Computed values

Compound; Symmetry; System; Functional; Outer atoms move out from slab middle (O) [Å]
SrMg2V2O8; I41cd; (110) surface, ending in half a plane of O over O (out of MgV2O4), MgV2O3 (out of MgV2O4), half a plane of O and O; r²SCAN; -0.16